Computed values

| crystal | symmetry | functional | remark | formation energy per atom [eV/atom] |
|---|---|---|---|---|
| Zn2HfSnO6 | P21/c | DFT (PBEsol) | - | -2.14 |
| CsRb3Pd2H8 | P-4 | WC | doubtful: it includes the strain energy of another functional's geometry | -0.31 |
| Mg2CdZn5O8 | Pm | SevenNet-l3i5 (machine-learned potential) | - | -1.66 |
| Ba3W2O9 | R-3c | AM05 | doubtful: it includes the strain energy of another functional's geometry | -2.86 |
| ordered Ga0.2Al0.8Sb | I-4m2 | DFT (PBEsol) | - | -0.11 |
| LaRhGa | P63/mmc | r²SCAN+SOC | doubtful: it includes the strain energy of another functional's geometry | -0.83 |
| Au4CuGa | Cmmm | vdW-DF3-opt2 | doubtful: it includes the strain energy of another functional's geometry | -0.08 |
| ordered Mn3Si0.5Ge1.5 | R3m | DFT (PBEsol) | - | -0.18 |
| HfTiZr4Ga4 | P4/m | HSE06 hybrid DFT | - | -0.61 |
| ordered P2Se0.5S2.5 | P1 | PET-OMat-S+D3(BJ) (machine-learned potential) | - | -0.20 |
| Ti4GaSn | P-6m2 | TM | doubtful: it includes the strain energy of another functional's geometry | -0.46 |
| Sn3GeSe4S4 | P1 | TM | doubtful: it includes the strain energy of another functional's geometry | -0.38 |
| Ti8In2C3N3 | P-3m1 | HSE06 hybrid DFT | - | -1.23 |
| Ag3Zn6Ga2BO12 | I222 | r2SCAN meta-GGA | - | -1.53 |
| Ta6W5Al | Immm | PET-OMat-S (machine-learned potential) | - | -0.11 |
| Ta2ReS5Se | Cm | DFT-LDA | doubtful: it includes the strain energy of another functional's geometry | -1.14 |